First-principles data

Calculations on a (110)-oriented CaSr₂BN₃ surface in #123 (5.2 Å film) with r2SCAN yield a γ_surf of 0.57 J/m2.
Calculations on a (001)-oriented ZnTi₂O surface in #63 (6.2 Å film) with r2SCAN yield a γ_surf of 1.58 J/m2.
With r2SCAN+D3(BJ)-ATM, we obtain for a (111)-oriented Se surface in #221 (9.7 Å film) a γ_surf of 0.28 J/m2. As measured, Se (P3121) has a mean surface energy of 0.291 J/m² (sessile drop).
Calculations on a (112̄0)-oriented ZrMgO₃ surface in #148 (5.3 Å film) with r2SCAN+SOC (remark: doubtful: it includes the strain energy of another functional's geometry) yield a γ_surf of 1.22 J/m2.
Calculations on the (11-20) surface of HfTi2C2 in R-3m (7.9 Å film) with r2SCAN yield a γ_surf of 2.93 J/m2.
Calculations on the (001) surface of KNaZnO2 in C2/c (8.9 Å film) with r2SCAN+D4 yield a γ_surf of 0.62 J/m2.
With MACE-MPA-0 (machine-learned potential), we obtain for a (100)-oriented NiTa₂Si₂ surface in #12 (8.3 Å film) a γ_surf of 2.58 J/m2.
Calculations on a (100)-oriented Al₂AgCo surface in #119 (11.0 Å film) with HSE06 (remark: doubtful: it includes the strain energy of another functional's geometry) yield a γ_surf of 1.52 J/m2.
With r2SCAN, we obtain for a (101)-oriented AlCr surface in #129 (10.6 Å film) a γ_surf of 2.64 J/m2.
With HSE06, we obtain for a (112̄0)-oriented Cu₂Ni₃Ru surface in #156 (7.6 Å film) (remark: doubtful: it includes the strain energy of another functional's geometry) a γ_surf of 1.73 J/m2.
Calculations on the (101) surface of Zr2TiGa2 in P4/mbm (8.3 Å film) with HSE06 (remark: doubtful: it includes the strain energy of another functional's geometry) yield a γ_surf of 2.19 J/m2.
Calculations on a (100)-oriented ZnSb₂ surface in #14 (9.8 Å film) with PBEsol yield a γ_surf of 0.30 J/m2.